Simulation summary

At the HSE06 (partly with r²SCAN force constants) + T-matrix and Boltzmann transport level, Sb incorporated on the B sublattice (SbB) in zinc-blende BP [F-43m] (neutral, 1e20 defects/cm³) (remark: the same calculation in r2SCAN missed its lab check; rough, as its electronic state depends on the k-points) shows a mean phonon-defect scattering rate at 1.5 THz (mass perturbation only) of 0.53 ns⁻¹, a mean phonon-defect scattering rate at 2 THz (mass perturbation only) of 2.0 ns⁻¹, a mean phonon-defect scattering rate at 3 THz (mass perturbation only) of 21 ns⁻¹, a mean phonon-defect scattering rate at 4 THz (mass perturbation only) of 290 ns⁻¹, a mean phonon-defect scattering rate at 6 THz (mass perturbation only) of 120 ns⁻¹ and a mean phonon-defect scattering rate at 8 THz (mass perturbation only) of 76 ns⁻¹.
According to LDA, wurtzite AlN alloyed with Ca at 4.17% of the metal sites and O at 4.17% of the non-metal sites (stress-free, one quasi-random Al46Ca2N46O2 cell) has a piezoelectrically stiffened longitudinal sound velocity along the c axis of 10.54 km/s.
According to rev-vdW-DF2, O2 on N's site in free-standing monolayer h-BN has a thermodynamically stable charge state with the Fermi level at mid-gap of -1 e.
At the r²SCAN+rVV10 level, atomic N adsorbed on fluorinated rutile SnO2(110), with 4.7 terminal F and 4.7 bridging F per nm² (coverage 0.78 per nm²) (remark: at best metastable, as a reacted form is lower in r2SCAN+rVV10) shows a net atoms-in-molecules (Bader) charge on the adsorbate of 0.01 e, a vacuum level shift ΔE_vac due to adsorption of -0.04 eV and an adsorbate magnetic moment, Hirshfeld spin analysis, magnitude of 2.92 μB.
According to HSE06 on r²SCAN+rVV10 geometries, polar orthorhombic (Pca2_1) HfO2, Si on 6.25% of cation sites, dopants filling adjacent cation planes in turn, planes normal to the polar phase's c axis (stress-free, Hf30Si2O64 cell) (remark: not checked against measurements) has a computed energy gap (counting any defect levels) of 6.1 eV.
At the DLPNO-CCSD(T)/CBS//B3LYP-D4 plus ωB97M-V/SMD solvation level, aqueous-phase Ge–O bond cleavage by H2O in the Ge(OH)3-OSiH3 model cluster for the oxide of SiGe (3 further explicit waters, in pure water, associative path) (remark: this method missed its lab check) shows an activation free energy at 25 °C (largest rise from the reactants or any earlier minimum) of 72.1 kJ mol⁻¹ and a log10 k (Eyring, per bond, k in s⁻¹, 25 °C, pure water) of 0.2.
According to PBEsol on rescaled r²SCAN geometries, Br trapped at a vacancy of Cu in tetragonal Al2Cu [I4/mcm] (Br next to 6 Al and 2 Cu, one Al atom moved from its own site to a site of Cu) (remark: not checked against measurements; the small cell strains the interstitial, raising its energy) has an interstitial Br–vacancy binding energy without zero-point correction (positive = attractive) of 1.13 eV and an energy released when the vacancy captures an interstitial Br atom (positive if exothermic, with r²SCAN zero-point correction) of 1.14 eV.
At the LAK on r²SCAN geometries level, an O atom (bonded to 1 In and 3 Zn; 3.68 Å from the defect) at interstitial H (charge -1; as H on metal; nearest metals Zn at 1.7 Å, In at 1.9 Å, In at 2.8 Å, Zn at 3.0 Å and Zn at 3.2 Å) in amorphous In-Ga-Zn oxide (In:Ga:Zn = 3:1:2) (remark: such values missed their lab check; a learned potential made the glass; usually not the lowest form at this charge; includes a lasting rearrangement of the glass; the sign means little, as η is near 1) shows a ¹⁷O C_Q of 3.08 MHz.
According to r²SCAN+rVV10, the reaction O-H* + Ru(PhEt)(Et-chd) → O-Ru(Et-chd)(PhEt·H)* (Ru(PhEt)(Et-chd) = (1-ethyl-1,4-cyclohexadiene)(ethylbenzene)ruthenium) on model native oxide of Cu: Cu2O(100), bridging OH coverage 5.6 per nm² (1.43 nm² cell) has a QTAIM charge of the reacting O atom at the transition state of -1.10 e, a QTAIM charge of the reacting H atom at the transition state of 0.37 e, a QTAIM charge of the reacting Ru atom at the transition state of 0.80 e and a QTAIM charge of the reacting C atom at the transition state of -0.14 e.
At the r2SCAN level, Ru interstitial in a-Al2SiO5 (charge 0, mean over cells) (remark: a learned potential made the glass) shows a Bader charge of Ru at the start of migration of 0.14 e, a total spin magnetic moment at the initial NEB endpoint of 0 μB, a shortest interatomic distance to Ru in the initial state of migration of 2.15 angstrom and a strain energy of the amorphous host at the initial state of the hop of 5.00 eV.
According to DD-PBE0 on HSE06 geometries, a vacancy–vacancy defect pair (VN–VAl) in w-AlN (charge +1, spin 1/2, about C1 symmetry, nucleus: Al with 4 N at 1.87 to 1.89 Å, 1.88 Å from the atom with the most spin) (remark: the isotropic part lacks core polarization) has an a_iso(²⁷Al) of -25.4 MHz and a b(²⁷Al) = (A∥ − A_iso)/2 of 1.74 MHz.
At the LAK on r²SCAN geometries level, an O atom (bonded to 1 In, 1 Ga and 1 Zn; 2.51 Å from the defect) at interstitial H (charge +1; as a hydroxyl; nearest metals Zn at 2.3 Å, In at 2.5 Å, Zn at 2.6 Å, In at 2.6 Å and In at 2.8 Å) in amorphous In-Ga-Zn-O (In:Ga:Zn = 2:2:1) (remark: such values missed their lab check; a learned potential made the glass) shows a ¹⁷O C_Q of 5.09 MHz.